Simulation summary

compound  symmetry  case  theory  remark  result
triclinic TiN3Cl3  P-1, #2  Te_Cl defect (site 2 of 3), 1 out of 12  HSE06+D3(BJ)  -  theoretical maximum gap around the Fermi energy 1.447 eV; theoretical energy gap between occupied and unoccupied states 1.447 eV; cell spin magnetic moment 1 μ_B; largest local spin magnetic moment μ_spin 0.607 μ_B
hexagonal Mg6AuBi2  P-62m, #189  (10-10) surface, slab thickness = 13.2 Å  HISS  -  theoretical E_gap 0.00 eV
monoclinic HgZn2Cd2STe4  C2, #5  -  optB88-vdW  doubtful: it includes the strain energy of another functional's geometry  enthalpy of mixing ΔH_mix from the I-4 end members HgZn4STe4 and HgCd4STe4 0.345 meV atom⁻¹
tetragonal Ca2ZnSn  P4/mmm, #123  neutral Ca_Sn defect, 32-atom simulation cell  DFT (PBEsol)  -  electronic DOS in a window of about ±0.4 eV centered on the Fermi energy 0.466 states/eV per atom